{"formula": "ZrVN2", "sg": "No. 47", "xc": "GGA-PBE", "volume [A^3/atom]": 10.9}